DFT results

| Crystal | Symmetry | System | Functional | Remark | Result |
|---|---|---|---|---|---|
| Cu$_{3}$CS$_{4}$ | I-42m, tetragonal | [001] axis strained uniaxially by +0.5% | DFT-PBEsol | - | energy difference ΔE with respect to the unstrained lattice 0.102 meV atom⁻¹; uniaxial tensile stress (negative in compression) 0.370 GPa |
| MgPd$_{5}$Al$_{4}$ | P4/mmm, tetragonal | under biaxial strain of -1% in the (100) plane | DFT-PBEsol | doubtful | energy difference ΔE with respect to the unstrained lattice 1.180 meV atom⁻¹ |
| HfTiS$_{2}$Se$_{2}$ | P-3m1, trigonal | under biaxial strain of +1% in the (0001) plane | r²SCAN+D3(BJ) | - | energy difference ΔE with respect to the unstrained lattice 1.829 meV atom⁻¹; average of the two in-plane principal stresses (tension taken as positive) 1.499 GPa |
| Sr$_{3}$Sb$_{2}$O$_{8}$ | R-3m, rhombohedral | under biaxial strain of -2% in the (0001) plane | PET-OMAD-S (machine-learned potential) | - | energy difference ΔE with respect to the unstrained lattice 4.441 meV atom⁻¹; average of the two in-plane principal stresses (tension taken as positive) -2.360 GPa |